Simulation summary

DFT (r2SCAN) gives BiAl2S4 (space group P4/nnc) (at 600 K) a median group velocity of heat-carrying phonons along the direction of highest thermal conductivity of 2.4 km s⁻¹ and a median lifetime of heat-carrying phonons along the direction of highest thermal conductivity of 4.2 ps. r2SCAN+rVV10 gives ScSbS3 (space group P21/m) (at 600 K) a median phonon group velocity (heat-carrying modes, minimum-κ direction) of 1.4 km s⁻¹ and a median lifetime of phonons carrying heat along the worst-conducting direction of 42 ps. DFT (r2SCAN) predicts that KCr3S5 (space group C2/m) (at 300 K) has a median phonon group velocity (heat-carrying modes, minimum-κ direction) of 1.5 km s⁻¹ and a median lifetime of phonons carrying heat along the worst-conducting direction of 15 ps. r2SCAN+rVV10 predicts that ordered Hf0.5Zr0.5S2 (space group C2/m) (at 300 K) has a median phonon group velocity (heat-carrying modes, minimum-κ direction) of 1.5 km s⁻¹ and a median lifetime of phonons carrying heat along the worst-conducting direction of 36 ps.